Calculated properties

| crystal | symmetry | theory | density of states within about 0.2 eV of the Fermi level [states/eV per atom] |
|---|---|---|---|
| Pd2In3 | P-3m1, #164 | TASK | 0.262 |